First-principles data

Q: What does r2SCAN give for cleavage fracture on a (0001) plane decorated with Ca_Ru substitutional defects in Ru (elemental ruthenium) (P6<sub>3</sub>/mmc, No. 194) (3.95 Ca per nm² or 1 per 4 primitive cells of the plane, neutral cell, cut between atomic planes 2.13 Å apart) (remark: this method missed its lab check)?
A: The E<sub>seg</sub> per Ca atom (bulk → relaxed cleavage surface, negative values weaken cohesion) is -3.59 eV and the relative change in relaxed W<sub>sep</sub> vs. the pure crystal is -39.6 %.

Q: What does r2SCAN+rVV10 on r2SCAN geometries give for cleavage fracture on a (111) plane decorated with Ca_Cu substitutional defects in Cu (copper) (Fm-3m, No. 225) (4.52 Ca per nm² or 1 per 4 primitive cells of the plane, neutral cell, cut between atomic planes 2.06 Å apart) (remark: the same calculation in r2SCAN missed its lab check)?
A: The E<sub>seg</sub> per Ca atom (bulk → relaxed cleavage surface, negative values weaken cohesion) is -2.84 eV and the relative change in relaxed W<sub>sep</sub> vs. the pure crystal is -55.2 %.